HSE06 hybrid DFT predicts that Na4SiGeO6 [Cm] (2:2 superlattice) has an average distance from Ge to its 4 nearest neighbors of 1.756 Å and an average distance from Si to its 4 nearest neighbors of 1.643 Å.

HSE06 hybrid DFT predicts that Ag4SiGeS2Te4 [Cm] (1 + 1 superlattice) has an average distance from Ge to its 4 nearest neighbors of 2.459 Å and an average distance from Si to its 4 nearest neighbors of 2.350 Å.